Calculated properties

OSG (SiCOH) with two methyl groups per three Si atoms (modeled as Si27C18O45H54), one N2 molecule, one amorphous cell, at the diffusion path's bottleneck, nearest atom 2.03 Å from its center in the gas-free matrix, minimum penetrant–matrix distance N–H 2.57 Å | transition-state theory on r2SCAN+rVV10 (remark: not checked against measurements; the glass is a bond-switching model; what the saddle joins is unconfirmed; one of the path's saddles is unconfirmed, so the barrier may be too low; the top is approximate, as no saddle converged; uncertain by an order of magnitude or more; a real film may be far more permeable) | log10(P in mol/m/s/Pa) for the given cell, dilute-gas regime, 25 °C -15.4 | log10(P in mol/m/s/Pa) for the given cell, dilute-gas regime, 200 °C -14.9 | log10(P in mol/m/s/Pa) for the given cell, dilute-gas regime, 400 °C -14.5